Computed values

With LAK on r²SCAN geometries, we obtain for an O atom (bonded to 1 In and 2 Ga; 2.58 Å from the defect) at an O vacancy holding two H (charge +2; as one H on metal and a hydroxyl; the missing O was bonded to 3 In and 1 Ga; nearest metals In at 2.1 Å, Ga at 2.1 Å, In at 2.4 Å, In at 2.6 Å and In at 3.3 Å) in a-InGaO (In:Ga = 2:1) (remark: such values missed their lab check; a learned potential made the glass) a quadrupole coupling C_Q of ¹⁷O of 4.89 MHz.
With transition-state theory on rev-vdW-DF2//r²SCAN+rVV10, we obtain for bis(ethylcyclopentadienyl)ruthenium adsorbed on a full inhibitor layer of acetic acid (bound by AcOH + NH2* → C2H3O2* + NH3; 4.3 per nm²) on amorphous Si3N4 with 4.3 NH2 and 4.3 NH per nm² (1.16 nm² cell, gas at 10 Pa) (remark: not checked against measurements; one patch of a glass that a learned potential made; the slab has a lower form; with estimated vibrations) a log10 of the equilibrium fractional coverage by the intact molecule, ignoring reactions (250 °C) of -8.7.
Calculations on Hf0.5Zr0.5O2:Fe (Pca2₁, 6.25% cation-site substitution, 1.56% of O sites vacant for charge balance) (stress-free, one quasi-random Hf15Zr15Fe2O63 cell, uniform polarization reversal with oxygen crossing the cation planes, through Pbcm) with r²SCAN+rVV10 (remark: this method missed its lab check; real films switch at far lower fields) yield an intrinsic coercive field from the path's steepest slope (forward) of 14.2 MV/cm and an intrinsic coercive field from the path's steepest slope (backward) of 14.2 MV/cm.
Calculations on a Hf substitutional on Si (Hf_{Si}) in orthorhombic NiSi (Pnma) with PBEsol + defect scattering theory (remark: not checked against measurements) yield a residual resistivity in the dilute limit (averaged over directions) of 18.3 μΩ cm per at.%.
With ωB97M-V//ωB97X-D3(BJ), we obtain for the gas-phase reaction SiH2(NCO)⁻ → SiH(NCO)⁻ + H (remark: not checked against measurements) a dissociation energy at 0 K of 3.25 eV.
With ωB97X-D3(BJ), we obtain for the gas-phase ligand exchange RhCl(CO)2 + AlH3 → RhH(CO)2 + AlH2Cl a reaction entropy at 298 K and 1 bar of 22.1 J/(mol K) and a zero-point contribution to the reaction enthalpy of 2.4 kJ/mol.
Calculations on HF attack on a Si(GeH3)F2-GeH3 cluster representing SiGe with Si–Ge bond rupture in aqueous medium (3 further explicit waters, etchant at 1 mol/L, associative path) with ωB97M-V/SMD//B3LYP-D4 (remark: this method missed its lab check; the change with temperature is unreliable; ωB97M-V's barriers for Ge and SiGe are far above those from measured etch rates) yield a Gibbs energy barrier at 80 °C (largest rise from the reactants or any minimum reached first) of 71.5 kJ/mol and a log10 of the Eyring rate per bond in s⁻¹ (80 °C, 1 mol/L of etchant) of 2.3.
Calculations on the reaction Si-N + HF → Si-F + H-N of one molecule with one Si-N bond in Si-rich hydrogenated amorphous silicon nitride (a-SiN:H, 13 at.% H, Si52N56H16 supercell) (at one 1.79 Å bond picked for a low product, with the attacked Si bonded to 3 N and 1 Si, and the leaving N to 3 Si at angles of 111° and 128° to the bond) with r²SCAN on r²SCAN+rVV10 geometries (remark: not checked against measurements; the glass is a bond-switching model) yield an energy of the molecule beside the bond before it reacts (relative to the free gas and the empty glass) of -0.11 eV.
Calculations on gaseous HfEt (name: ethylhafnium) with ωB97M-V without VV10//ωB97X-D3(BJ) yield a dipole moment of 0.25 D.
Calculations on the wet-etch step in which HF and H3O⁺ in water jointly break the Mo-O bond of the MoO3 cluster model MoO2(OH)-OMoO2OH (3 further explicit waters, etchant at 1 mol/L, its parts already together, a path on which the metal first binds the new group) with r²SCAN-D4/SMD//B3LYP-D4 (remark: this method missed its lab check; rough, as its top isn't a saddle; B3LYP-D4 and ωB97M-V disagree, so the saddle may be misplaced; the metal has fewer neighbors than in many solids, so may react far more easily than its film; the metal may hold too few waters; ωB97M-V's barriers on metals are below measured ones; forms with a further bridge, which can be much lower, were left out) yield a Gibbs energy barrier at 25 °C (largest rise from the reactants or any minimum reached first) of 29.0 kJ/mol and a log10 of the Eyring rate per bond in s⁻¹ (25 °C, 1 mol/L of preassociated etchant) of 7.7.
With LAK, we obtain for interstitial O in an amorphous Al2O3 stack with W(110) electrodes on both sides and 6.2 extra O per nm² (8.6 Å from the electrode's outer plane at interface 1, in the amorphous Al2O3, 8.8×10¹³ per cm²) (remark: one site in one model) a charge state at the electrode's Fermi level of -2 e.
Calculations on gaseous MoCl4O in the saturated vapor over solid Mo2O2Cl8 (molecular crystal, space group P-1, 1 formula unit per primitive cell) with rev-vdW-DF2 (remark: this method missed its lab check on differences between like compounds; melting and decomposition are ignored; this functional's sublimation energies depend on the pseudopotentials) yield a mole fraction (at the temperature where the vapor pressure is 1 Torr) of 1.